* ordered Ge1.5Si1.5N4 (space group C2, monoclinic), -3% biaxial strain parallel to (001): HSE06@PBE computed VBM–CBM gap 4.60 eV
* BiMn2Cl (space group P4mm, tetragonal): TPSS largest atomic spin magnetic moment 3.571 μ_B
* Ta2O5 (space group Cmmm, orthorhombic), +1% biaxial strain parallel to (100): PBEsol orientationally averaged effective hole mass (harmonic average) 2.256 m0
* cubic Ag2O (space group Pn-3m, cubic): rSCAN computed smallest direct gap 0.286 eV [expt.: band gap = 1.2 eV]
* NaP2BiSe6 (space group P2_1, monoclinic): PET-OMat-S (machine-learned potential) G_VRH 8.76 GPa, isotropic Young's modulus in the Voigt–Reuss–Hill (VRH) scheme 22.35 GPa, ν (Hill average) 0.276, polycrystalline longitudinal elastic wave velocity vl 2.445 km s⁻¹, transverse elastic wave velocity in the polycrystal 1.360 km s⁻¹, Debye temperature derived from elastic moduli 150.4 K
* Pd2PtIrSi4 (space group Pm, monoclinic): PBE volume per atom 15.0 A^3/atom
* Al2CuAuO4 (space group P-6m2, hexagonal): SevenNet-l3i5 (machine-learned potential) volume per atom 10.9 A^3/atom
* ordered Sn0.5Ge0.5O (space group P4/nmm, tetragonal), +4.5% biaxial strain parallel to (001): r²SCAN+rVV10 volume per atom 16.4 A^3/atom